r²SCAN run on wurtzite GaN, defect pair of a B-for-Ga substitution and a vacant N site, charge +1, C3v symmetry, atom: the defect's B, with 3 N as neighbours finished: highest single-atom vibrational wavenumber with all other atoms frozen = 804 1/cm, Einstein-oscillator wavenumber ν̃_E for one atom vibrating along its second-stiffest axis in an otherwise rigid lattice = 791 1/cm, Einstein-oscillator wavenumber ν̃_E for one atom vibrating along its axis of smallest force constant in an otherwise rigid lattice = 624 1/cm
HSE06 at r2SCAN's lattice run on HfZrO4 (Pc), Si on Hf's site next to a vacancy of O, polar orthorhombic phase, Hf and Zr in alternate (001) planes, charge -1, at a 3-fold site of O, C1 symmetry, atom: the defect's Si, with 2 O as neighbours finished: highest single-atom vibrational wavenumber with all other atoms frozen = 448 1/cm
r²SCAN run on monoclinic Ga2O3, defect pair of a Si-for-Ga substitution and a Zn-for-Ga substitution, charge +1, at a 4-fold site of Ga, C1 symmetry, atom: the defect's Si, with 4 O as neighbours finished: highest single-atom vibrational wavenumber with all other atoms frozen = 670 1/cm, Einstein-oscillator wavenumber ν̃_E for one atom vibrating along its second-stiffest axis in an otherwise rigid lattice = 625 1/cm, Einstein-oscillator wavenumber ν̃_E for one atom vibrating along its axis of smallest force constant in an otherwise rigid lattice = 602 1/cm
r²SCAN run on zincblende GaP (F-43m), defect pair of a Si-for-Ga substitution and a Si-for-Ga substitution, charge +1, C2v symmetry, atom: the other of the defect's two Si, with 4 P as neighbours (remark: a nearby empty level may soften the modes too much) finished: highest single-atom vibrational wavenumber with all other atoms frozen = 358 1/cm, Einstein-oscillator wavenumber ν̃_E for one atom vibrating along its second-stiffest axis in an otherwise rigid lattice = 350 1/cm, Einstein-oscillator wavenumber ν̃_E for one atom vibrating along its axis of smallest force constant in an otherwise rigid lattice = 302 1/cm
RPBE at r2SCAN's lattice run on alpha-Al2O3, P-for-O substitution, charge +1, C1 symmetry, atom: the defect's P, with 1 O and 3 Al as neighbours finished: highest single-atom vibrational wavenumber with all other atoms frozen = 594 1/cm
r²SCAN run on wurtzite AlN, defect pair of a Zr-for-Al substitution and an interstitial H atom, charge 0, Cs symmetry, atom: the defect's H, with 2 Al, 1 Zr and 1 N as neighbours finished: highest single-atom vibrational wavenumber with all other atoms frozen = 1846 1/cm, Einstein-oscillator wavenumber ν̃_E for one atom vibrating along its second-stiffest axis in an otherwise rigid lattice = 1441 1/cm, Einstein-oscillator wavenumber ν̃_E for one atom vibrating along its axis of smallest force constant in an otherwise rigid lattice = 1254 1/cm
PBEsol at r2SCAN's lattice run on wurtzite BeO (P63mc), F-for-O substitution, charge -1, Cs symmetry, atom: the defect's F, with 3 Be as neighbours finished: highest single-atom vibrational wavenumber with all other atoms frozen = 596 1/cm
r²SCAN run on tetragonal SrTiO3, defect pair of a Na-for-Sr substitution and an interstitial H atom, charge 0, C1 but nearly Cs symmetry, atom: the defect's H, with 1 O, 1 Na and 1 Sr as neighbours (remark: the perfect host has unstable modes in r2SCAN) finished: highest single-atom vibrational wavenumber with all other atoms frozen = 3638 1/cm, Einstein-oscillator wavenumber ν̃_E for one atom vibrating along its second-stiffest axis in an otherwise rigid lattice = 750 1/cm, Einstein-oscillator wavenumber ν̃_E for one atom vibrating along its axis of smallest force constant in an otherwise rigid lattice = 640 1/cm
r²SCAN run on ferroelectric orthorhombic HfO2, defect pair of a Si-for-Hf substitution and a native O interstitial, charge 0, C1 symmetry, atom: the defect's O, with 1 O, 1 Si and 1 Hf as neighbours (remark: the structure may be metastable in r2SCAN) finished: highest single-atom vibrational wavenumber with all other atoms frozen = 807 1/cm, Einstein-oscillator wavenumber ν̃_E for one atom vibrating along its second-stiffest axis in an otherwise rigid lattice = 548 1/cm, Einstein-oscillator wavenumber ν̃_E for one atom vibrating along its axis of smallest force constant in an otherwise rigid lattice = 277 1/cm
r²SCAN run on bixbyite In2O3 (Ia-3), defect pair of a Mg-for-In substitution and a N-for-O substitution, charge +1, C1 symmetry, atom: the defect's Mg, with 5 O and 1 N as neighbours finished: highest single-atom vibrational wavenumber with all other atoms frozen = 378 1/cm, Einstein-oscillator wavenumber ν̃_E for one atom vibrating along its second-stiffest axis in an otherwise rigid lattice = 345 1/cm, Einstein-oscillator wavenumber ν̃_E for one atom vibrating along its axis of smallest force constant in an otherwise rigid lattice = 296 1/cm
r²SCAN run on zincblende SiGe, P-for-Ge substitution, an ordered alloy, charge +1, Td symmetry, atom: the defect's P, with 4 Si as neighbours finished: highest single-atom vibrational wavenumber with all other atoms frozen = 321 1/cm, Einstein-oscillator wavenumber ν̃_E for one atom vibrating along its second-stiffest axis in an otherwise rigid lattice = 321 1/cm, Einstein-oscillator wavenumber ν̃_E for one atom vibrating along its axis of smallest force constant in an otherwise rigid lattice = 321 1/cm
r²SCAN run on h-BN (P63/mmc), defect pair of a N-on-B antisite and an interstitial H atom, at the measured lattice, charge 0, Cs symmetry, atom: the defect's H, with 1 N as neighbours finished: highest single-atom vibrational wavenumber with all other atoms frozen = 3492 1/cm, Einstein-oscillator wavenumber ν̃_E for one atom vibrating along its second-stiffest axis in an otherwise rigid lattice = 1204 1/cm, Einstein-oscillator wavenumber ν̃_E for one atom vibrating along its axis of smallest force constant in an otherwise rigid lattice = 873 1/cm
r²SCAN run on cubic Sc2O3 (Ia-3), defect pair of an Al-for-Sc substitution and an interstitial H atom, charge +1, C1 symmetry, atom: the defect's H, with 1 O and 1 Sc as neighbours finished: highest single-atom vibrational wavenumber with all other atoms frozen = 3120 1/cm, Einstein-oscillator wavenumber ν̃_E for one atom vibrating along its second-stiffest axis in an otherwise rigid lattice = 1043 1/cm, Einstein-oscillator wavenumber ν̃_E for one atom vibrating along its axis of smallest force constant in an otherwise rigid lattice = 842 1/cm
PBEsol at r2SCAN's lattice run on monoclinic ZrO2, Mg-for-Zr substitution, charge -2, C1 symmetry, atom: the defect's Mg, with 7 O as neighbours finished: highest single-atom vibrational wavenumber with all other atoms frozen = 302 1/cm
r²SCAN run on sphalerite ZnSe, defect pair of a N-for-Se substitution and a vacant Zn site, charge -2, C3v symmetry, atom: the defect's N, with 3 Zn as neighbours finished: highest single-atom vibrational wavenumber with all other atoms frozen = 535 1/cm, Einstein-oscillator wavenumber ν̃_E for one atom vibrating along its second-stiffest axis in an otherwise rigid lattice = 535 1/cm, Einstein-oscillator wavenumber ν̃_E for one atom vibrating along its axis of smallest force constant in an otherwise rigid lattice = 298 1/cm
r²SCAN run on zinc-blende GaAs (F-43m), C on As's site next to Ga on As's site, charge +1, Cs symmetry, atom: the defect's C, with 4 Ga as neighbours (remark: the structure may be metastable in r2SCAN; the ground state's spin is unsure) finished: highest single-atom vibrational wavenumber with all other atoms frozen = 557 1/cm, Einstein-oscillator wavenumber ν̃_E for one atom vibrating along its second-stiffest axis in an otherwise rigid lattice = 551 1/cm, Einstein-oscillator wavenumber ν̃_E for one atom vibrating along its axis of smallest force constant in an otherwise rigid lattice = 526 1/cm
r²SCAN run on diamond-cubic Ge (Fd-3m), Bi on Ge's site next to C on Ge's site, at the measured lattice, charge -1, C3v symmetry, atom: the defect's C, with 3 Ge and 1 Bi as neighbours (remark: the structure may be metastable in r2SCAN; may depend on the cell's size and k-points) finished: highest single-atom vibrational wavenumber with all other atoms frozen = 566 1/cm, Einstein-oscillator wavenumber ν̃_E for one atom vibrating along its second-stiffest axis in an otherwise rigid lattice = 566 1/cm, Einstein-oscillator wavenumber ν̃_E for one atom vibrating along its axis of smallest force constant in an otherwise rigid lattice = 243 1/cm
RPBE at r2SCAN's lattice run on diamond cubic Si (Fd-3m), Pt on Si's site next to interstitial Li, charge +1, C3v symmetry, atom: the defect's Li, with 9 Si and 1 Pt as neighbours (remark: the ground state's spin is unsure) finished: highest single-atom vibrational wavenumber in a 64-site cell with one k-point and all other atoms frozen = 427 1/cm
r²SCAN run on zincblende InP, defect pair of a Be-for-In substitution and a Mg-for-In substitution, charge 0, Cs symmetry, atom: the defect's Mg, with 3 P as neighbours (remark: the defect has a further local mode, which wasn't calculated; further local modes may be missing) finished: highest single-atom vibrational wavenumber with all other atoms frozen = 313 1/cm, Einstein-oscillator wavenumber ν̃_E for one atom vibrating along its second-stiffest axis in an otherwise rigid lattice = 294 1/cm, Einstein-oscillator wavenumber ν̃_E for one atom vibrating along its axis of smallest force constant in an otherwise rigid lattice = 136 1/cm
r²SCAN run on cubic diamond (C), defect pair of a substitutional O dopant and a substitutional Sn dopant, charge +1, Cs symmetry, atom: the defect's O, with 2 C and 1 Sn as neighbours finished: highest single-atom vibrational wavenumber with all other atoms frozen = 911 1/cm, Einstein-oscillator wavenumber ν̃_E for one atom vibrating along its second-stiffest axis in an otherwise rigid lattice = 720 1/cm, Einstein-oscillator wavenumber ν̃_E for one atom vibrating along its axis of smallest force constant in an otherwise rigid lattice = 583 1/cm
r²SCAN run on 4H-SiC, defect pair of a B-for-Si substitution and a S-for-C substitution, 4H polytype, charge 0, C3v symmetry, atom: the defect's B, with 3 C and 1 S as neighbours finished: highest single-atom vibrational wavenumber with all other atoms frozen = 682 1/cm, Einstein-oscillator wavenumber ν̃_E for one atom vibrating along its second-stiffest axis in an otherwise rigid lattice = 676 1/cm, Einstein-oscillator wavenumber ν̃_E for one atom vibrating along its axis of smallest force constant in an otherwise rigid lattice = 551 1/cm
r²SCAN run on alpha-quartz GeO2 (P3121), defect pair of a vacant O site and an interstitial H atom, charge +1, C1 symmetry, atom: the defect's H, with 1 O as neighbours finished: highest single-atom vibrational wavenumber with all other atoms frozen = 3108 1/cm, Einstein-oscillator wavenumber ν̃_E for one atom vibrating along its second-stiffest axis in an otherwise rigid lattice = 1221 1/cm, Einstein-oscillator wavenumber ν̃_E for one atom vibrating along its axis of smallest force constant in an otherwise rigid lattice = 702 1/cm
r²SCAN run on MgO (Fm-3m), N on O's site next to N on O's site, charge +4, C2v symmetry, atom: the other of the defect's two N, with 1 N and 4 Mg as neighbours finished: highest single-atom vibrational wavenumber with all other atoms frozen = 1518 1/cm, Einstein-oscillator wavenumber ν̃_E for one atom vibrating along its second-stiffest axis in an otherwise rigid lattice = 356 1/cm, Einstein-oscillator wavenumber ν̃_E for one atom vibrating along its axis of smallest force constant in an otherwise rigid lattice = 226 1/cm
r²SCAN run on rhombohedral perovskite LaAlO3, defect pair of a N-for-O substitution and a N-for-O substitution, charge +2, C1 symmetry, atom: one of the defect's two N, with 1 N, 2 Al and 4 La as neighbours finished: highest single-atom vibrational wavenumber with all other atoms frozen = 1029 1/cm, Einstein-oscillator wavenumber ν̃_E for one atom vibrating along its second-stiffest axis in an otherwise rigid lattice = 444 1/cm, Einstein-oscillator wavenumber ν̃_E for one atom vibrating along its axis of smallest force constant in an otherwise rigid lattice = 347 1/cm
r²SCAN run on GaSb-I, defect pair of a Si-for-Sb substitution and a Te-for-Sb substitution, charge 0, Cs symmetry, atom: the defect's Si, with 4 Ga as neighbours finished: highest single-atom vibrational wavenumber with all other atoms frozen = 328 1/cm, Einstein-oscillator wavenumber ν̃_E for one atom vibrating along its second-stiffest axis in an otherwise rigid lattice = 326 1/cm, Einstein-oscillator wavenumber ν̃_E for one atom vibrating along its axis of smallest force constant in an otherwise rigid lattice = 312 1/cm
r²SCAN run on rutile SnO2, defect pair of an Al-for-Sn substitution and a N-for-O substitution, charge +4, C1 symmetry, atom: the defect's Al, with 4 O as neighbours (remark: the defect has a further local mode, which wasn't calculated) finished: highest single-atom vibrational wavenumber with all other atoms frozen = 601 1/cm, Einstein-oscillator wavenumber ν̃_E for one atom vibrating along its second-stiffest axis in an otherwise rigid lattice = 538 1/cm, Einstein-oscillator wavenumber ν̃_E for one atom vibrating along its axis of smallest force constant in an otherwise rigid lattice = 382 1/cm
r²SCAN run on 2H-WSe2, defect pair of a N-for-Se substitution and a N-for-Se substitution, 2H polytype, at the measured lattice, charge 0, Cs symmetry, atom: one of the defect's two N, with 3 W as neighbours finished: highest single-atom vibrational wavenumber with all other atoms frozen = 580 1/cm, Einstein-oscillator wavenumber ν̃_E for one atom vibrating along its second-stiffest axis in an otherwise rigid lattice = 567 1/cm, Einstein-oscillator wavenumber ν̃_E for one atom vibrating along its axis of smallest force constant in an otherwise rigid lattice = 542 1/cm